Computed values

Nb on W's site in free-standing monolayer WS2 (2H) under 2% biaxial compression by rev-vdW-DF2 -> q at E$_{F}$ = E$_{VBM}$ + E$_{g}$/2 -1 e
layered hexagonal (held flat) AlN with Zn on 12.5% of the cation sites and Mo on 4.17% of the cation sites, stress-free, one quasi-random Al40Zn6Mo2N48 cell by LDA (remark: not checked against measurements) -> cell length a 3.292 Å, lattice constant c 4.211 Å